First-principles data

| Compound | Symmetry | Functional | Formation energy per atom [eV per atom] |
|---|---|---|---|
| Cs2PtCl6 | Fm-3m | DFT (PBE) | -1.32 |
| PdO2 | P42/mnm | hybrid DFT (HSE06) | -0.20 |